First-principles data

| Formula | Space group | Case | Method | Formation energy [eV] |
|---|---|---|---|---|
| AlO₆Sr₂Zr | Fm-3m | neutral strontium vacancy, pure-element reservoirs, 30-atom supercell | PBEsol | 9.12 |